PBEsol gives Ba3SnTi2O9 (P4/mmm) a formation energy of -2.9 eV/atom.
PBEsol predicts that YSc2N3 (P4/mmm) has a formation energy of -1.9 eV/atom.
PBE+D3 gives AlB5N6 (No. 155) (remark: doubtful: it includes the strain energy of another functional's geometry) a formation energy of -1.1 eV/atom.
PET-MAD-S 1.6 (machine-learned potential) gives ZrTa2Mo3C6 (No. 10) a formation energy of -0.4 eV/atom.
PBEsol gives Si2AlMo2N5 (R3m) a formation energy of -0.6 eV/atom.
PET-OMat-S (machine-learned potential) predicts that GaInN2 (No. 6) has a formation energy of 0.2 eV/atom.
PET-OMat-S (machine-learned potential) gives Pt2CoNiAl4 (P4/mmm) a formation energy of -0.8 eV/atom.
r2SCAN+D3(BJ) gives InGaS2 (No. 160) (remark: doubtful: it includes the strain energy of another functional's geometry) a formation energy of -0.7 eV/atom.